First-principles data

PBEsol predicts that CuLaNiSi (P-6m2, hexagonal) (remark: doubtful) has a resistivity from phonons at 300 K (along c) of 97.16 μΩ cm.
r²SCAN gives AgCa₂P₂Pd (P-6m2, hexagonal) (lattice parameters set to Ca₂PdCuP₂ values) (remark: doubtful) a resistivity from phonons at 300 K (along c) of 6756 μΩ cm.
PBEsol predicts that CNVZr (P4/nmm, tetragonal) (lattice parameters set to VTiCN values) has a resistivity from phonons at 300 K (along c) of 69.16 μΩ cm, an electron-phonon coupling constant λ of 1.544 and an electrons' mean free path at 300 K of 1.940 nm.
r²SCAN predicts that BPt (P4/nmm, tetragonal) has a resistivity from phonons at 300 K (along c) of 30.56 μΩ cm and an electron-phonon coupling constant λ of 0.798.
PBEsol predicts that N₂Sc₄SeSn (P-6m2, hexagonal) (remark: doubtful) has a resistivity from phonons at 300 K (along c) of 296.1 μΩ cm.
r²SCAN gives B₄VZr (P6/mmm, hexagonal) ((1+1) SL) a resistivity from phonons at 300 K (along c) of 11.70 μΩ cm, an electron-phonon coupling constant λ of 0.346 and an electrons' mean free path at 300 K of 11.60 nm.
PBEsol gives La₂O₂Zn (I4/mmm, tetragonal) a resistivity from phonons at 300 K (along c) of 204.3 μΩ cm and an electron-phonon coupling constant λ of 1.252.
r²SCAN predicts that AgRh₂Ru₃ (P3m1, trigonal) (remark: doubtful) has a resistivity from phonons at 300 K (along c) of 32.85 μΩ cm.